First-principles data

With HSE, we obtain for a Pt substitutional on Ni (Pt_Ni) (site 1 of 2) in Mg2Ni3O8 (C2/m, no. 12) (1 of 6 replaced) a computed widest gap near the Fermi level of 2.556 eV and a computed gap between filled and empty levels of 2.556 eV. Calculations on a neutral Rb vacancy in Rb2MgCdF6 (Fm-3m) (30-atom cell) with r²SCAN yield a computed widest gap near the Fermi level of 5.974 eV and a computed gap between filled and empty levels of 0.000 eV. With HSE, we obtain for chalcopyrite CdGeP2 (I-42d) a computed widest gap near the Fermi level of 1.722 eV and a computed gap between filled and empty levels of 1.722 eV. In the lab, it shows a band gap of 1.72 eV (chalcopyrite, 300 K, direct, undoped). With HSE, we obtain for a neutral As-site vacancy (V_As) in ordered InAs0.25Sb0.75 (I-42m, no. 121) (supercell size: 32 atoms) a computed widest gap near the Fermi level of 0.300 eV and a computed gap between filled and empty levels of 0.000 eV.